DFT results

crystal & system & functional & remark & quadrupole coupling eQVzz/h of ⁷⁵As [MHz] & net spin on the atom (in its Voronoi cell) [electrons] \\
\hline
ZB GaAs & Be$_{\mathrm{Ga}}$-O$_{\mathrm{As}}$ associate, charge -1, spin 1/2, about Cs symmetry, nucleus: As with 4 Ga at 2.44 to 2.46 Å, 2.46 Å from the atom with the most spin & r²SCAN on HSE06 geometries & this charge is never the stable one & 17.4 & 0.062 \\